Within PET-OMAD-S (machine-learned potential), the (112̄0) surface plane of VTa₂C₂ (R3̄m) (6.1 Å slab) is found to have an E_surf of 3.5 J/m^2.
The (101) surface plane of Cu₉Ag (P4/m) (12.2 Å slab) was studied in PBEsol, where its E_surf equals 1.9 J/m^2.